First-principles data

GaAlNP in P3m1, #156, +2% uniaxial strain along [0001]
functional: GGA-PBEsol
lattice constant a: 3.443 Å
lattice constant c: 5.924 Å
density: 3.867 g/cm³
mean distance to the nearest neighbour: 2.069 Å
shortest distance from Al to its first shell of neighbours: 2.043 Å
longest distance from Al to its first shell of neighbours: 2.043 Å

PbBi in C2/m, #12, -0.8% biaxial strain in the (001) plane
functional: GGA-PBE
lattice constant a: 15.81 Å
lattice constant b: 4.706 Å
lattice constant c: 7.577 Å
density: 9.862 g/cm³
mean distance to the nearest neighbour: 3.199 Å
shortest distance from Pb to its first shell of neighbours: 3.179 Å

SnSi$_3$C$_4$ in Amm2, #38, +1.6% uniaxial strain along [100]
functional: GGA-PBEsol
lattice constant a: 3.251 Å
lattice constant b: 6.421 Å
lattice constant c: 9.016 Å
density: 4.430 g/cm³
mean distance to the nearest neighbour: 1.918 Å
shortest distance from Sn to its first shell of neighbours: 2.080 Å

tetragonal RbK2Mn2F7 in I4/mmm, tetragonal, +1.5% biaxial strain parallel to (001)
functional: GGA-PBE
remark: not the ground state
lattice constant a: 4.343 Å
lattice constant c: 21.65 Å
density: 3.306 g/cm³
mean distance to the nearest neighbour: 2.281 Å
shortest distance from K to its first shell of neighbours: 2.607 Å
longest distance from K to its first shell of neighbours: 3.079 Å

trigonal Se, -1% biaxial strain in the (0001) plane
functional: PBE+D3(BJ)
lattice constant a: 4.022 Å
lattice constant c: 5.162 Å
density: 5.441 g/cm³
mean distance to the nearest neighbour: 2.450 Å
shortest distance from Se to its first shell of neighbours: 2.450 Å
longest distance from Se to its first shell of neighbours: 2.450 Å
experiment: unstrained Se (hexagonal, P3121): a = 4.366, c = 4.959 Å (298 K); unstrained Se (α, blue, hexagonal, P3121): density 4.79 g/cm³ (293 K)

HfCo$_2$ in Fd-3m, #227, at 3 GPa
functional: DFT-LDA
lattice constant a: 6.670 Å
density: 13.27 g/cm³
mean distance to the nearest neighbour: 2.494 Å
shortest distance from Hf to its first shell of neighbours: 2.765 Å
longest distance from Hf to its first shell of neighbours: 2.888 Å
change in volume: -1.232 %
experiment: HfCo2 (C15, Fd-3m) at ambient pressure: a = 6.896 Å (298 K)

W$_2$SSe$_3$ in P3m1, #156
functional: PBE+D3(BJ)
lattice constant a: 3.248 Å
lattice constant c: 12.62 Å
density: 9.171 g/cm³
mean distance to the nearest neighbour: 2.494 Å

HfSnS$_4$, 2D slab, +4.5% uniaxial strain along a shortest lattice vector
functional: GGA-PBEsol
lattice constant a: 3.775 Å
lattice constant b: 6.268 Å
mean distance to the nearest neighbour: 2.564 Å
height between the outermost atoms: 2.883 Å
shortest distance from S to its first shell of neighbours: 2.557 Å
longest distance from S to its first shell of neighbours: 2.586 Å

Fe$_3$Co$_2$Ni$_7$ in Amm2, #38
functional: GGA-PBEsol
lattice constant a: 3.462 Å
lattice constant b: 14.81 Å
lattice constant c: 4.947 Å
density: 9.112 g/cm³
mean distance to the nearest neighbour: 2.445 Å
shortest distance from Fe to its first shell of neighbours: 2.439 Å

Pd$_2$Ni$_2$GeSi$_3$ in Pm, #6, +1% biaxial strain in the (001) plane
functional: GGA-PBEsol
lattice constant a: 5.448 Å
lattice constant b: 3.439 Å
lattice constant c: 5.843 Å
density: 7.389 g/cm³
mean distance to the nearest neighbour: 2.351 Å
shortest distance from Ge to its first shell of neighbours: 2.335 Å

10H-ZnS in P63mc, +1.5% uniaxial strain along [11-20]
functional: GGA-PBEsol
lattice constant a: 3.784 Å
lattice constant c: 30.84 Å
density: 4.189 g/cm³
mean distance to the nearest neighbour: 2.320 Å
shortest distance from S to its first shell of neighbours: 2.319 Å
longest distance from S to its first shell of neighbours: 2.328 Å
experiment: unstrained ZnS (wurtzite 10H, P63mc): a = 3.824, c = 31.2 Å; unstrained ZnS (wurtzite, P63mc): density 4.1 g/cm³ (300 K)

Sr$_3$MgCoO$_6$ in R-3c, #167, no spin
functional: GGA-PBEsol
lattice constant a: 9.474 Å
lattice constant c: 10.69 Å
density: 5.300 g/cm³
mean distance to the nearest neighbour: 2.082 Å

Cd$_5$Ga$_3$ in Pmmm, #47
functional: GGA-PBEsol
lattice constant a: 2.981 Å
lattice constant b: 4.158 Å
lattice constant c: 12.98 Å
density: 7.958 g/cm³
mean distance to the nearest neighbour: 2.981 Å
shortest distance from Ga to its first shell of neighbours: 2.981 Å

KRbAl$_2$Ge$_2$O$_8$ in P3, #143, +2% biaxial strain in the (0001) plane
functional: GGA-PBE
lattice constant a: 5.482 Å
lattice constant c: 9.142 Å
density: 3.154 g/cm³
mean distance to the nearest neighbour: 1.960 Å
shortest distance from Al to its first shell of neighbours: 1.755 Å
longest distance from Al to its first shell of neighbours: 1.784 Å

Zr$_2$N$_2$O in I4/mmm, #139, at 4.5 GPa
functional: GGA-PBEsol
lattice constant a: 3.944 Å
lattice constant c: 10.96 Å
density: 4.413 g/cm³
mean distance to the nearest neighbour: 2.016 Å

In$_3$NSb$_2$ in Immm, #71, at 3 GPa
functional: PBE+D3(BJ)
lattice constant a: 3.245 Å
lattice constant b: 5.360 Å
lattice constant c: 14.77 Å
density: 7.783 g/cm³
mean distance to the nearest neighbour: 2.556 Å
shortest distance from In to its first shell of neighbours: 2.278 Å